Computed values

Q: What does r²SCAN+rVV10 give for the cesium chromium oxide Cs3Cr4O12 [R3]?
A: The mass density is 4.14 g/cm^3, the E_hull (compound itself excluded from the hull) is 92 meV/atom and the cohesive energy (E_coh) is 4.76 eV per atom.